Computed values

Crystal	Space group	Case	Functional	Remark	Result	experiment
Zr₃C₂	No. 160	-	DFT-PBEsol	-	elastic stiffness constant C33 234.9 GPa; elastic stiffness constant C44 29.96 GPa; orientationally averaged unscreened plasma frequency 2.618 eV; intraband plasma frequency ω_p (E ∥ ab) 2.973 eV; ħω_p,c 1.698 eV; orientation-averaged ρλ product 25.65 10⁻¹⁶ Ω m²	-
Po₃Se₂S₄	No. 1	-	optB86b-vdW	doubtful: it includes the strain energy of another functional's geometry	formation enthalpy -0.08 eV per atom	-
Hf₂P₂Se	No. 164	-	AM05	-	volume per atom 19.6 Å^3/atom	-
Ge3Si7	Imm2	on the lattice of Sn3Si7	DFT-HSE06	-	calculated bandgap energy 1.09 eV	Si0.70Ge0.30 (alloy, amorphous): optical gap 1.5 eV (film, hydrogenated (a-Si1-xGex:H))
chalcopyrite magnesium silicon arsenide	No. 122	-	DFT-PBEsol	doubtful	average ε_∞ 10.27; n_∞ (orientational average) 3.205	-
NiLi₃	No. 123	-	DFT-r2SCAN	-	DOS within ~0.2 eV of E_F 0.523 states/eV per atom; mean magnitude of the group velocity on the Fermi surface 5.436 10⁵ m/s; orientationally averaged unscreened plasma frequency 5.935 eV; intraband plasma frequency ω_p (E ∥ ab) 6.566 eV; ħω_p,c 4.412 eV; orientation-averaged ρλ product 9.380 10⁻¹⁶ Ω m²	-
TiMn₂Ga	No. 225	+1.2% biaxial strain in the (001) plane	DFT-r2SCAN	doubtful	crystal density 6.552 g cm⁻³; average nearest-neighbor distance ⟨d_NN⟩ 2.656 Å; minimum first-shell coordination distance d_min of Ga 2.656 Å; longest Ga–X distance (X = first-shell neighbor) 2.656 Å; out-of-plane strain normal to (001) -1.196 %	-
TiRuCN	No. 164	-	DFT-PBEsol	-	calculated bandgap energy 0.00 eV	-
TaNb₅C₃	No. 146	-	DFT-PBEsol	-	bulk resistivity at room temperature 32.8 micro-ohm cm	-
W₂CrFe	No. 225	on the lattice of Ta2CrFe	DFT-r2SCAN	doubtful	mean magnitude of the group velocity on the Fermi surface 2.961 10⁵ m/s	-
beta-tellurium(VI) oxide	-	-4.5% biaxial strain in the (11-20) plane	PBEsol+D3(BJ)	-	ΔE vs. the undeformed cell 51.91 meV/atom; average of the two in-plane principal stresses (tension taken as positive) -16.82 GPa	-
c-boron nitride	-	+2.4% uniaxial strain along [001]	HSE06+BSE	-	n_BSE(589 nm) 2.259	unstrained BN (zincblende, F-43m): refractive index 2.117 (nominally at 540-590 nm)
NbCrC2	P4/mmm	-	r2SCAN+SOC	-	magnetization M 0.63 μB/atom	-
Ni₂Ag₃	No. 166	-	DFT-HSE06	doubtful	max. atomic spin moment m_s 1.177 μ_B	-
Zr₂TaRu₆Al₃	No. 65	on the lattice of Zr2TaRu6In3	PET-OMAD-S (machine-learned potential)	-	min. optical phonon freq. at Γ (imag. as negative) 88.22 cm-1	-
MgV₄InN₂	No. 187	-	PET-MAD-S 1.6 (machine-learned potential)	-	volume per atom 13.0 Å^3/atom	-
BaHfP₂O₈	No. 12	-	DD-r2SCANH	-	calculated lowest direct band-gap energy E_dir 9.023 eV	-
RhIrAl₂	No. 225	-	r2SCAN+rVV10	-	volume per atom 13.3 Å^3/atom	-
Ga₄AlP₄As	No. 44	-0.8% biaxial strain in the (010) plane	DFT-r2SCAN	-	ΔE vs. the undeformed cell 1.574 meV/atom; average of the two in-plane principal stresses (tension taken as positive) -1.529 GPa	-
GaAg₃	No. 221	-	DFT-r2SCAN	-	DOS within ~0.2 eV of E_F 0.300 states/eV per atom	-
BaSr₃Ga₄In₄	No. 6	-	DFT-PBEsol	-	formation enthalpy -0.49 eV per atom	-
TaIr₂In	No. 225	-	DFT-HSE06	-	formation enthalpy -0.33 eV per atom	-
MnP-type palladium monosilicide	No. 62	-3% biaxial strain in the (001) plane	r2SCAN+SOC	-	DOS within ~0.2 eV of E_F 0.276 states/eV per atom; ΔE vs. the undeformed cell 19.53 meV/atom; average of the two in-plane principal stresses (tension taken as positive) -7.179 GPa	-
SrCa2PbTeSe3	Pm	-	GW (G0W0@HSE06)	-	calculated bandgap energy 3.28 eV	-
Nb₁₁Ru	No. 71	-	r2SCAN+rVV10	-	DOS within ~0.4 eV of E_F 1.068 states/eV per atom	-
Ti₂NbCu	No. 225	on the lattice of Ti2NbPd	DFT-r2SCAN	-	electron-phonon coupling constant λ 0.579; 300 K electron mean free path 2.641 nm	-
kesterite Cu2CdGeSe4	I-4	-	SevenNet-l3i5 (machine-learned potential)	-	min. optical phonon freq. at Γ (imag. as negative) 49.26 cm-1	-
HfMoGe	No. 62	+1.5% biaxial strain in the (100) plane	DFT-HSE06	-	DOS within ~0.4 eV of E_F 0.331 states/eV per atom; ΔE vs. the undeformed cell 7.345 meV/atom; average of the two in-plane principal stresses (tension taken as positive) 4.604 GPa	-
TiCu₂Zn	No. 216	-	DFT-HSE06	-	volume per atom 13.4 Å^3/atom	-
Al₃PAs₂	No. 156	-	PET-OMAD-S (machine-learned potential)	-	elastic stiffness constant C44 32.31 GPa; Poisson's ratio (Hill) 0.280; empirically predicted hardness H_V 5.610 GPa; longitudinal sound velocity v_l (polycrystalline) 6.084 km s⁻¹; aggregate shear-wave velocity V_S 3.362 km s⁻¹; Debye temperature from elastic constants 397.8 K	-
CsSrInBr6	P312	-	optB88-vdW	doubtful: it relaxed to a cell whose proportions differ from the given one's by over 8%	volume per atom 41.2 Å^3/atom	-
Mg2PN3	Cmc21	-	DFT-r2SCAN	without LO-TO splitting	highest Γ-point phonon frequency 1007 cm-1	-